First-principles data

Hf5FeS6 (space group P-31m)
functional: hybrid DFT (HSE06)
remark: not the ground state; doubtful: the cell and its end members may not have kept one structure
enthalpy of mixing ΔH_mix from the P63/mmc end members HfS and FeS: -49.21 meV/atom